Calculated properties

Calculations on the complex formed by substitutional aluminum and substitutional carbon in diamond cubic silicon (No. 227) (charge -1, C3v symmetry, local vibrational mode: the 2nd highest of 2) with r2SCAN meta-GGA yield a harmonic wavenumber of 587 cm-1, a harmonic wavenumber (64-site cell, one k-point) of 586 cm-1 and a harmonic wavenumber (¹³C in place of ¹²C at the defect's C) of 568 cm-1.
With r2SCAN+rVV10, we obtain for the band of the bend of OH bonded to Si (mixed with the motion of the slab's own bonds; the lower in wavenumber of 2 such; one mode per cell) at the reacting site before the step O-H* + O-MoCl4* → (O)2MoCl3* + HCl (earlier: MoCl5 binds at O-H and loses Cl as HCl) on amorphous SiO2 surface carrying 4.1 × 10¹⁴ OH/cm² (A_cell = 1.5 nm²) (remark: such values missed their lab check in r2SCAN+rVV10; one small patch, and a learned potential made the glass; less sure, as it couples to atoms that were held) a harmonic wavenumber of 821 cm-1.